Simulation summary

Calculations on the (100) surface of TlSe-type TlInS2 (I4/mcm) (11.6 Å film) with DFT (r2SCAN) yield an electron affinity (EA) of 4.73 eV.